Calculated properties

formula & system & theory & remark & isotropic ¹¹⁵In HFCC [MHz] & principal value of A(¹¹⁵In) with the smallest magnitude [MHz] & A$_{mid}$(¹¹⁵In) (hyperfine principal value of intermediate magnitude) [MHz] & ¹¹⁵In A-tensor principal value (largest by absolute value) [MHz] \\
\hline
low-density a-InGaZnO$_{4}$ (ρ = 5.53 g/cm³) & In atom (neighbours O at 2.04, 2.13, 2.13, 2.17 and 2.17 Å; nearest metal Zn at 3.01 Å; 4.26 Å from the defect) at an O vacancy with one H 2.6 Å away (charge 0; as H on metal; the missing O was bonded to 1 Ga and 3 Zn; the metals nearest to the vacant site are Ga at 2.0 Å, Zn at 2.3 Å, Zn at 2.6 Å, Zn at 2.8 Å and Zn at 3.3 Å) & DFT-r2SCAN & not checked against measurements; a learned potential made the glass; the structure isn't a minimum in HSE06; it may ionize in a larger cell; this method's Ga and In couplings were 30 to 70% too small in two measured radicals; the isotropic part lacks core polarization; this form is never the stable one in HSE06 & 278 & 275 & 276 & 283 \\